Formula, System, Method, Remark, E_seg at the most stable site vs. the same site type in bulk TiSi2 (negative if bound) [eV]
C on Si sites of the (011) twin boundary in the C54 polymorph of TiSi2, "0.88 solute atoms per nm², with a the shortest axis and c the longest", PBEsol, not checked against measurements, -0.78